Computed values

Crystal, Theory, Remark, Electron Schottky barrier [eV], Hole Schottky barrier [eV]
Pd₄Se(100) [P-42₁c] on a Ga₂AsP(100) [P-4m2] [zincblende (110)] substrate, r2SCAN+rVV10 with HSE06 band edges, this method failed a lab check: a barrier's change between two metals on one substrate, 1.06, 0.698